DFT results

Formula & Symmetry & System & Method & Remark & Result \\
\hline
SeO2 & P42/mbc & -1.2% uniaxial strain along [100] & HSE06+D3(BJ) & - & calculated smallest direct gap 5.268 eV; median energy of the optical transitions 8.553 eV \\
RuIr8 & I4/mmm, No. 139 & - & DFT (LDA) & - & density of states within about 0.2 eV of the Fermi level 0.856 states/eV per atom \\
TaNi4Al5 & P4/mmm, No. 123 & - & DFT-PBEsol & - & density of states within about 0.2 eV of the Fermi level 0.398 states/eV per atom; shear modulus (Hill average) 84.39 GPa; Young's modulus (Hill average) 217.6 GPa; elastic constant C11 248.8 GPa; elastic constant C12 131.9 GPa; elastic constant C13 141.0 GPa \\
CuFeBr2I2 & P1, No. 1 & +2% biaxial strain in (001), no Poisson relaxation & DFT (r2SCAN) & doubtful: two programs disagree under PBEsol & mean electron effective mass 5.20 electron masses \\